Simulation summary

With r2SCAN+rVV10, we obtain for PtAlTe4 (C2/m) an electrons per atom (filled shells, Pt 5d) of 8.9, a band centre from the Fermi level (filled shells, Pt 5d) of -3.99 eV, an electrons per atom (filled shells, Al 3p) of 2.0, an electrons per atom (filled shells, Te 5s) of 1.8, a band centre from the Fermi level (filled shells, Te 5s) of -11.27 eV and an electrons per atom (filled shells, Te 5p) of 4.2.
With r2SCAN meta-GGA, we obtain for Zn7Pt4Sr3 (C2/m) an electrons per atom (filled shells, Pt 5d) of 9.5, a band centre from the Fermi level (filled shells, Pt 5d) of -3.13 eV, an electrons per atom (filled shells, Zn 3d) of 10 and a band centre from the Fermi level (filled shells, Zn 3d) of -7.41 eV.
With r2SCAN meta-GGA, we obtain for AlY3O6 (R-3) an electrons per atom (filled shells, Y 4d) of 1.2, a band centre from the valence band top (filled shells, Y 4d) of -2.15 eV, an electrons per atom (filled shells, Al 3p) of 0.7, a band centre from the valence band top (filled shells, Al 3p) of -3.13 eV, an electrons per atom (filled shells, O 2p) of 5.0 and a band centre from the valence band top (filled shells, O 2p) of -1.65 eV.
Calculations on In3IrMg4 (P4/mmm) with r2SCAN meta-GGA yield an electrons per atom (filled shells, Ir 5d) of 8.7, a band centre from the Fermi level (filled shells, Ir 5d) of -2.19 eV, an electrons per atom (filled shells, In 5s) of 1.4, a band centre from the Fermi level (filled shells, In 5s) of -5.48 eV, an electrons per atom (filled shells, In 5p) of 2.7 and a band centre from the Fermi level (filled shells, In 5p) of -3.08 eV.
With r2SCAN meta-GGA, we obtain for silver hexafluoroantimonate(V) (AgSbF6) (P42/mcm) an electrons per atom (filled shells, Ag 4d) of 9.9, a band centre from the valence band top (filled shells, Ag 4d) of -0.39 eV, an electrons per atom (filled shells, Sb 5s) of 0.6, a band centre from the valence band top (filled shells, Sb 5s) of -9.32 eV, an electrons per atom (filled shells, Sb 5p) of 0.8 and a band centre from the valence band top (filled shells, Sb 5p) of -6.16 eV.
Calculations on SrMg2Ir (Cmcm) with r2SCAN meta-GGA yield an electrons per atom (filled shells, Ir 5d) of 8.9 and a band centre from the Fermi level (filled shells, Ir 5d) of -1.99 eV.
Calculations on Ru4BiY3O14 (R-3m) with r2SCAN meta-GGA yield an electrons per atom (filled shells, Y 4d) of 1.1, a band centre from the valence band top (filled shells, Y 4d) of -4.79 eV, an electrons per atom (filled shells, Bi 6s) of 1.8, a band centre from the valence band top (filled shells, Bi 6s) of -9.20 eV, an electrons per atom (filled shells, Bi 6p) of 1.2 and a band centre from the valence band top (filled shells, Bi 6p) of -5.40 eV.
Calculations on Ti2WFe (P4/mmm) with r2SCAN meta-GGA yield an electrons per atom (filled shells, Ti 3d) of 2.9, a band centre from the Fermi level (filled shells, Ti 3d) of -1.62 eV, an electrons per atom (filled shells, W 5d) of 5.2, a band centre from the Fermi level (filled shells, W 5d) of -1.87 eV, an electrons per atom (filled shells, Fe 3d) of 6.8 and a band centre from the Fermi level (filled shells, Fe 3d) of -1.96 eV.
With r2SCAN meta-GGA, we obtain for Al3Nd2Ge4 (Cmce) an electrons per atom (filled shells, Ge 4p) of 2.9 and a band centre from the Fermi level (filled shells, Ge 4p) of -3.34 eV.
With r2SCAN meta-GGA, we obtain for GaMnRh2 (P4/mmm) an electrons per atom (filled shells, Rh 4d) of 8.4, a band centre from the Fermi level (filled shells, Rh 4d) of -2.76 eV, an electrons per atom (filled shells, Mn 3d) of 5.5, a band centre from the Fermi level (filled shells, Mn 3d) of -2.89 eV, an electrons per atom (filled shells, Ga 4s) of 1.1 and a band centre from the Fermi level (filled shells, Ga 4s) of -7.58 eV.
Calculations on Al10Si2O19 (Pm) with r2SCAN meta-GGA yield an electrons per atom (filled shells, Al 3p) of 0.7, a band centre from the valence band top (filled shells, Al 3p) of -4.12 eV, an electrons per atom (filled shells, Si 3p) of 0.9, a band centre from the valence band top (filled shells, Si 3p) of -5.77 eV, an electrons per atom (filled shells, O 2p) of 5.2 and a band centre from the valence band top (filled shells, O 2p) of -3.26 eV.
Calculations on Ga3Au4CuCa2 (P-4m2) with r2SCAN meta-GGA yield an electrons per atom (filled shells, Ga 4p) of 2.7 and a band centre from the Fermi level (filled shells, Ga 4p) of -3.17 eV.